Simulation summary

Li2CdO2 (P-3m1)
functional: r2SCAN
energy of formation: -1.69 eV/atom